SnMoS4 (P-6m2, No. 187), biaxial ε_∥ = +1.5%, (0001) plane by r2SCAN+rVV10 → wavenumber of the lowest-lying optical phonon at the Brillouin zone centre (negative if imaginary) -51.81 cm-1